Simulation summary

- r-BN, +1.5% shear strain between [1-100] and [11-20]: LDA (remark: doubtful) hole conductivity effective mass (directional harmonic mean) 0.894 m₀
- LaCoSn₆ in P4/mmm, at 0.5 GPa: PBEsol+DMFT maximum long-time d-shell magnetic moment in the paramagnetic phase 0.300 Bohr magnetons, max. instantaneous d moment 1.370 Bohr magnetons, quasiparticle mass enhancement factor m*/m_b 1.161
- W5AlN6 in P3m1: HISS+SOC calculated band-gap energy 0.00 eV
- TiAl3-type Pd₃In, -1% biaxial strain in the (001) plane: r2SCAN DOS near E_F (about ±0.2 eV) 0.412 states/eV per atom, mean carrier speed at the Fermi energy 6.502 10⁵ m/s, E_strained − E_unstrained 1.208 meV per atom, average in-plane stress (tensile positive) -1.153 GPa
- BaFeNiP2O8 in R3: r2SCAN heat of formation -2.39 eV atom⁻¹
- Co5Al7 in Amm2: HSE06 (remark: doubtful: the cells may be in different spin or electronic states, so their differences needn't come from the stated change) DOS near E_F (about ±0.4 eV) 0.286 states/eV per atom, degree of spin polarisation around E_F -24.76 %, maximum local spin moment 1.626 Bohr magnetons
- Cu₄Zn₅ in I4/mmm: r2SCAN unit cell dimension a 8.147 angstrom, unit-cell edge length c 3.440 angstrom, mass per unit volume 8.452 g cm⁻³, mean nearest-neighbour (NN) spacing 2.556 angstrom, shortest Zn–neighbor distance in the first coordination shell 2.552 angstrom, longest Zn bond length in the first coordination shell 2.814 angstrom
- HfRu3C in Pm-3m, +0.8% biaxial strain in the (110) plane: SevenNet-l3i5 (machine-learned potential) atomic volume 13.7 Å^3/atom
- MoB₃ in R3̄m: MS2 (remark: doubtful: it includes the strain energy of another functional's geometry) heat of formation -0.22 eV atom⁻¹
- PtIn2SnO6 in R3: optB88-vdW (remark: doubtful: the average over energy may be far from the value at the Fermi level itself, and can even change the other way) DOS near E_F (about ±0.2 eV) 0.400 states/eV per atom
- zincblende VS: HSE06 (remark: doubtful: it includes the strain energy of another functional's geometry) heat of formation -1.11 eV atom⁻¹; vs experimental value: VS (phase not stated): formation enthalpy -188 kJ/mol (298 K)
- Al₃P₂As in P3m1: GW (G0W0@LDA) calculated band-gap energy 1.85 eV